Q: What does DD-r2SCANH with spin-orbit coupling give for TlSe-type TlInS2?
A: The offset of the lowest direct gap above the band gap computed with DD-r²SCANH is 0.00 eV.

Task: estimate the r2SCAN's bands fitted to HSE06's (with spin-orbit coupling) result for O2 Ti1 [R-3] (temperature: 600, bands: hse06, doping: 21).
Answer: Eg used (HSE06+SOC, < 0 for band overlap) 4.46 eV

Task: estimate the HSE result for As6 Be1 Zn8 [Cmm2].
Answer: calculated bandgap energy 0.59 eV

Measurements on TaSe2 (2H, P63/mmc) find a band gap of 0 eV (a metal, no gap).
Q: What does optB86b-vdW give for 4H(a)-TaSe2?
A: The calculated bandgap energy is 0.00 eV.

Q: What does r2SCANh give for LaTiTaO6 [P312]?
A: The high-frequency dielectric constant ε∞ is 4.30, the lowest optical phonon frequency at Γ is 29 1/cm and the highest Γ-point phonon frequency including LO–TO splitting is 771 1/cm.

Task: estimate the rev-vdW-DF2 result for B2 Hf1 N2 Nb2 [R-3m].
Answer: calculated bandgap energy 0.00 eV

Task: estimate the the Bethe-Salpeter equation (on r2SCAN's bands) result for Sn(NH3)BrCl [Cm].
Answer: lowest singlet exciton binding energy from the Bethe–Salpeter equation 0.673 eV, energy of the first bright exciton relative to the lowest singlet exciton 0.000 meV, offset above S1 of the lowest singlet exciton that is not optically dark 0.000 meV, total oscillator strength of the lowest bright exciton 6.54 per nm³, first bright exciton's oscillator strength in its most strongly absorbed polarisation 19.6 per nm³ and exciton singlet–triplet splitting 454.9 meV

Task: estimate the r²SCAN result for Ir1 Rh2 [Cmcm].
Answer: cell volume per atom 13.9 A^3/atom

Experiment gives Al2 Be1 O4 (Pnma) a band gap of 9.0 eV (approximate value).
Task: estimate the HSE result for Al2 Be1 O4 [Fd-3m].
Answer: calculated direct band gap 8.64 eV

Q: What does r²SCAN give for Ag2 Ge1 Mg1 S4(101) [I-4] (remark: may be polar)?
A: The surface energy per unit area is 0.50 J/m^2.

Q: What does r²SCAN give for Bi1 Ga1 O5 Y2(20-21) [P-6m2]?
A: The surface energy per unit area is 0.94 J/m^2.

Task: estimate the r²SCAN result for the (100) surface of SrTiPd2Bi2 [I-42d].
Answer: surface energy per unit area 0.66 J/m^2